We ran PET-MAD (a learned potential) on O adsorbed on monolayer Hf on Rh/Sc(0001) and found that its O adsorption energy at 1/4 ML coverage is -7.34 eV, its ΔE_ads(O, 1/4 → 1/2 ML) is -7.06 eV, its differential O chemisorption energy (1/2 → 1 ML) is -6.73 eV and its vertical vibrational frequency of oxygen at a coverage of 1/4 monolayer is 432 1/cm. When the Σ19(116) GB of W with H_i (site 2) + S_W (loose site) is calculated with PET-MAD (a learned potential), the ΔE_seg per defect is -1.26 eV and the grain boundary expansion is 0.912 Å. We ran r2SCAN on a Σ7(123) grain boundary in Ir with substitutional Cl at the tight site and found that its ΔE_seg per defect is -1.79 eV, its grain-boundary energy γGB is 0.486 J m⁻², its grain boundary expansion is 0.978 Å and its specific resistance AR is 0.7523 fΩ m². When amorphous SiO₂ (structure E, charge -1) with F migrating along O-Si⁴⁺-O around site 31 (Si-O-Si bridge angles 120° and 120°) is calculated with r2SCAN (VASP, on a learned potential's structure), the defect formation energy relative to the atom in c-Si and an equally charged host is -3.89 eV and the hop reaction energy (EFS − EIS) is -0.259 eV. We ran the mean of r2SCAN and BEEF-vdW on O₂ on O-covered Re(0001) (θO = 3/4 ML) (remark: a saddle wasn't confirmed) and found that its activation energy for O₂ dissociation is 0.12 eV, its O₂ adsorption energy (dissociative) is -6.06 eV and its WF before O₂ adsorption is 6.48 eV. When wide sample 6 of the Si₀.₅Ge₀.₅/amorphous Ti₀.₅₀(Si,Ge)0.50 interface with Sb in place of Si at site 3 of layer 2 (surrounded by 2 Ge and 2 Si) is calculated with a tunnelling model on r2SCAN (VASP, relaxed), the log10 of the specific contact resistance in Ω cm² is -9.08. We ran HSE06 (VASP, on a learned potential's structure) on a single phosphorus diffusion step along Si⁰–Si³⁺–O in (110) Si–SiO₂ interface structure C (entry 40 with Si–Si = 2.34 Å and Si–O–Si = 140°) and found that its defect formation energy relative to the atom in c-Si is 2.58 eV and its hop reaction energy (EFS − EIS) is 0.933 eV. We ran PET-MAD (a learned potential, unrelaxed) on a-Ti₀.₅₀Si₀.₅₀/Si contact sample #1 with Si-site B in the film (site #5, neighbors 5 × Ti, 3 × Si) and found that its impurity segregation energy from the bulk is -0.248 eV. We ran a tunnelling model on r2SCAN (VASP, relaxed) on substitutional Sb on Si site 4 (1 Ti and 4 Si neighbors) in layer 2 of the a-Ti₀.₅₀Si₀.₅₀/Si interface (sample 15) and found that its log10 of the specific contact resistance in Ω cm² is -9.29. We ran the mean of r2SCAN and BEEF-vdW on atomic oxygen on a -4% strained Hf(0001) surface and found that its O adsorption energy at 1/4 ML coverage is -6.07 eV, its ΔE_ads(O, 1/4 → 1/2 ML) is -5.78 eV, its differential O chemisorption energy (1/2 → 1 ML) is -5.01 eV, its Δφ(θ = 1/4 ML) is -0.26 eV, its vertical vibrational frequency of oxygen at a coverage of 1/4 monolayer is 453 1/cm and its layer inversion energy for the two outermost layers under adsorbed oxygen is 0.00 eV per atom. We ran r2SCAN (our DFT code) on oxygen on Ir(111) and found that its O adsorption energy at 1/4 ML coverage is -1.65 eV, its ΔE_ads(O, 1/4 → 1/2 ML) is -1.45 eV, its differential O chemisorption energy (1/2 → 1 ML) is -0.532 eV, its Δφ(θ = 1/4 ML) is 0.50 eV and its vertical vibrational frequency of oxygen at a coverage of 1/4 monolayer is 473 1/cm. When Cu Σ3(112) GB + O (interstitial, site 1) is calculated with LDA (CP2K, unrelaxed, minimal basis), the specific resistance AR is 0.8803 fΩ m². When a-Ti₀.₅₀Si₀.₅₀/Si contact sample #4 with Si-site Sn in the film (site #2, neighbors 5 × Ti, 2 × Si) is calculated with HSE06 + spin-orbit coupling, the impurity segregation energy from the bulk is -0.535 eV and the n-SBH change is -0.00634 eV. When a (20-21) grain boundary in ruthenium with sulfur replacing the host atom at the compressed site is calculated with LDA (CP2K, unrelaxed, basis: double-ζ polarised), the specific resistance AR is 0.7162 fΩ m². When Si hopping along Si¹⁺-O-Si³⁺ at a Si(110)/SiO2 interface, model C (across 29: Si-O-Si 144°) is calculated with PET-MAD (a learned potential), the defect formation energy relative to the atom in c-Si is 2.88 eV and the hop reaction energy (EFS − EIS) is 0.859 eV. We ran r2SCAN (our DFT code, relaxing) on a Σ3(110) twist grain boundary in Cu with S substituted at the loose site and found that its ΔE_seg per defect is -0.613 eV, its grain-boundary energy γGB is 0.464 J m⁻², its grain boundary expansion is 0.865 Å and its specific resistance AR is 0.6718 fΩ m². When the selenium impurity replacing germanium at site 35, surrounded by 6 Ti and 2 Ge, inside the amorphous Ti₀.₅₀(Si,Ge)0.50 film contacting Si₀.₅Ge₀.₅ (wide sample 10) is calculated with r2SCAN (VASP, relaxed), the impurity segregation energy from the bulk is -2.54 eV, the n-SBH change is -0.0129 eV and the ΔV on dopant incorporation is -1.69 Å^3. We ran PET-MAD (a learned potential, unrelaxed) on sample 3 of the contact of amorphous Pt₀.₅₀Si₀.₅₀ on silicon with Si replaced by As at plane 3, site 1 (4 Si neighbours) and found that its impurity segregation energy from the bulk is -0.269 eV. When the formation of H₃C–BF–SiH₃ from BF and H₃C–SiH₃ by insertion is calculated with CCSD(T) (PySCF, basis: jun-cc-pV(T+d)Z), the overall reaction energy is -175.50 kJ/mol and the singlet–triplet gap of the inserting species is 346.16 kJ/mol. We ran HSE06 on P hopping along O-Si⁴⁺-CH2(for O) at a Si(111)/SiO2 interface, model A (around 36: Si-O-Si 159° and 132°) and found that its hop reaction energy (EFS − EIS) is 0.0636 eV and its migration barrier is 2.90 eV. When S for Si in the film (site 7, with 7 Ti, 2 Ge and 1 Si as neighbours) at a contact of amorphous Ti0.50(Si,Ge)0.50 on Si0.5Ge0.5, wide sample 3 is calculated with a tunnelling model on r2SCAN (VASP, relaxed), the log10 of the specific contact resistance in Ω cm² is -9.00. We ran r2SCAN (our DFT code, unrelaxed) on B for Ge in plane 4 (site 3, with 1 Ge and 3 Si as neighbours) at a contact of amorphous Ti0.50(Si,Ge)0.50 on Si0.5Ge0.5, sample 2 and found that its impurity segregation energy from the bulk is -0.451 eV and its n-SBH change is 0.643 eV. When a Σ3(112) copper grain boundary containing an open-site vacancy is calculated with PET-MAD (a learned potential, grain ang: 20, relaxed ang: 15), the ΔE_seg per defect is -1.06 eV, the grain-boundary energy γGB is 0.781 J m⁻² and the grain boundary expansion is 0.122 Å. We ran the mean of r2SCAN and BEEF-vdW on O/Rh(111) (3.5 L O₂ at 300 K) and found that its differential O adsorption energy at the final coverage is -1.83 eV and its mean ΔE_ads per adsorbed O atom is -1.89 eV. We ran HSE06 (CP2K, on relaxed structures) on Na hopping along O-Si⁴⁺-O at a Si(001)/SiO2 interface, model B (around 15: Si-O-Si 143° and 135°) at -1.5% strain with charge +1 and found that its defect formation energy relative to the atom in c-Si and an equally charged host is -3.59 eV and its hop reaction energy (EFS − EIS) is -1.18 eV. We ran r2SCAN (our DFT code, relaxing) on the Si-doped Ir Σ19(331) grain boundary (interstitial site 1) and found that its ΔE_seg per defect is -1.29 eV, its grain boundary expansion is 0.824 Å and its specific resistance AR is 0.7455 fΩ m². When interstitial In in the amorphous film of an a-Ti₀.₅₀Si₀.₅₀/Si contact (site 1, 3 Ti and 6 Si neighbors, sample 11) is calculated with r2SCAN (VASP, relaxed, spin orbit: False), the impurity segregation energy from the bulk is -1.52 eV, the n-SBH change is -0.134 eV and the ΔV on dopant incorporation is 10.7 Å^3. When In for Si in plane 3 (site 1, with 4 Si as neighbours) at a contact of amorphous Pt0.50Si0.50 on Si, sample 3 is calculated with r2SCAN (VASP, relaxed, spin orbit: False), the impurity segregation energy from the bulk is -0.231 eV, the n-SBH change is 0.145 eV and the ΔV on dopant incorporation is 6.62 Å^3. When a Σ13(510) tungsten grain boundary decorated with one boron atom in each of interstitial voids 1 and 2 is calculated with PET-MAD (a learned potential), the ΔE_seg per defect is -3.28 eV, the grain-boundary energy γGB is -1.88 J m⁻² and the grain boundary expansion is 0.577 Å. When a (11-24) grain boundary in Ru with a vacancy at the tight site is calculated with r2SCAN (our DFT code, on a learned potential's structure), the specific resistance AR is 0.7435 fΩ m². We ran PET-MAD (a learned potential) on the oxygen atom moving along the Si⁰–Si⁺–O linkage at the interface between (111) silicon and SiO₂ (entry 21 of model E, Si–Si distance 2.38 Å, Si–O–Si angle 127°) subjected to -1.5% strain and found that its defect formation energy relative to the atom in c-Si is -0.91 eV and its migration barrier is 5.27 eV. We ran PET-MAD (a learned potential) on As hopping along Si²⁺-O-Si³⁺ at a rough Si(001)/SiO2 interface (across 30: Si-O-Si 171°) at +6.0% strain and found that its hop reaction energy (EFS − EIS) is 0.186 eV and its migration barrier is 1.58 eV.